Calculated properties

formula & space group & method & lowest zone-center optical phonon frequency (negative if imaginary) [1/cm] \\
\hline
SnZn2Sb2 & I4cm & PET-MAD-S 1.6 (machine-learned potential) & -50.09 \\